DFT results

Crystal & Case & Method & Remark & Result \\
\hline
amorphous InGaZnO4 (a-InGaZnO4) & O atom (bonded to 3 In; 3.34 Å from the defect) at an O vacancy (charge +2; the missing O was bonded to 1 In, 1 Ga and 1 Zn; nearest metals Zn at 2.3 Å, In at 2.6 Å, Ga at 2.7 Å, Zn at 3.2 Å and In at 3.4 Å) & LAK on r2SCAN geometries & such values missed their lab check; a learned potential made the glass & ¹⁷O QCC (C_Q) 4.61 MHz \\
gaseous Fe(chd)(CO)2⁺ & doublet, cation of: dicarbonyl(1,3-cyclohexadiene)iron & ωB97X-D3(BJ) & - & ZPE 3.889 eV \\
shorted BaTiO3-based FeCAP (P4mm phase, (001) orientation) with V(001) electrodes & thickness 17 cation planes, terminated by TiO2, body-centered cubic vanadium strained to match the ferroelectric, abrupt junctions, single-domain state & PBEsol on r2SCAN+rVV10 geometries & the same calculation in r2SCAN+rVV10 missed its lab check; the electrode is strained by up to 5.9%; carriers spilled into the film in r2SCAN+rVV10, so barriers and fields reflect a pinned band edge, not the interface; includes any change in the interface's bonding & ΔΦB for electrons (P away from electrode − P toward electrode) 0.21 eV \\
SiH3SiH2 adsorbed on the Mo(110) surface precovered with 2.9 × 10^14 (CH3)3CN/cm² & slab cell with a surface area of 1.75 nm² & r2SCAN+rVV10//rev-vdW-DF2 & the same calculation in rev-vdW-DF2 missed its lab check on clean surfaces; an adsorbed state may be short-lived & formation energy relative to SiH4(g) and H2(g) -2.39 eV \\
conversion of the ring species cyclo[C(CH2)CHCHCHCH]* to cyclo[C(CH)CHCHCHCH]* with release of H* onto Rh(111) & - & r2SCAN+rVV10//rev-vdW-DF2 & the same calculation in rev-vdW-DF2 missed its lab check; the slab's lower magnetic state isn't used & activation energy from the adsorbed reactant 0.96 eV; transition-state energy referenced to the vapour-phase reactant -3.23 eV \\
cuprostibite (Cu2Sb) & J ∥ [010] on (100), single crystal, Fuchs-Sondheimer-type diffuse surfaces with p = 0 & r2SCAN + a Boltzmann size-effect model & not checked against measurements; its bulk resistivity comes from a calculation that missed its lab check & 295 K resistivity of a square nanowire, 5 nm × 5 nm cross-section 29.2 uOhm cm; 295 K resistivity of a square nanowire, 10 nm × 10 nm cross-section 18.8 uOhm cm; 295 K resistivity of a square nanowire, 20 nm × 20 nm cross-section 13.5 uOhm cm \\
TS for inward diffusion of C at Ta(110) & C areal density 1.6 nm⁻², path endpoints: lowest-energy sites on the surface and up to 2.15 Å below it & rev-vdW-DF2 & - & ν⊥(C) (lower of two modes perpendicular to the path, fixed host) 552 cm⁻¹; C vibrational frequency (higher of two transverse modes, frozen lattice) 613 cm⁻¹ \\
Si(100)-(2×1), with one Cl on each dimer atom & C atom (in C8H24N4Zr; bonded to 3 H and N; one of 8 alike) of reacted Zr(NMe2)4 (split into C6H18ClN3Zr (with Cl from the slab, with no bond to the surface) and C2H6N (on Si)), coverage 0.85 per nm² & r2SCAN+rVV10 & other products may be lower & minimum C–H bond length 1.09 Å; maximum C–H bond length 1.10 Å; carbon–nitrogen bond length 1.44 Å; z coordinate relative to the highest non-hydrogen atom of the slab without adsorbate 3.3 Å \\